Simulation summary

Q: What does HSE06 on r²SCAN geometries give for Ti interstitial at the interstitial-type Frank partial dislocation in cubic Si [No. 227] (Burgers vector 1/3⟨111⟩, line along ⟨110⟩, fault plane (111), core structure: 5/7 ring, with every atom fourfold, one defect per 15.4 Å of line) (remark: not checked against measurements)?
A: The lowest-formation-energy charge state in the dislocation core, EF at midgap is 1 e, the most stable charge state in the bulk with the Fermi level at mid-gap is 1 e, the (+1/0) transition level above the bulk valence band maximum for the defect at the dislocation core is 0.67 eV, the charge transition level ε(+2/+1) in the bulk, relative to the VBM is 0.14 eV and the charge transition level ε(+1/0) in the bulk, relative to the VBM is 1.07 eV.